1. clean, dimerized Si0.5Ge0.5(100) with p(2x2) dimer buckling, O atom (bonded to 2 Si of the surface) of reacted RuO4 (split into ORu (on Ge and Si), 2 × O (on Ge and Si) and O (on Si)), adsorbate coverage of 0.82 per nm²: r2SCAN+rVV10 (remark: one random arrangement of the alloy; other products may be lower) shortest O–Si_surf bond distance 1.63 Å, longest adsorbate–surface O–Si bond 1.66 Å, vertical distance above the highest heavy atom of the adsorbate-free surface 0.1 Å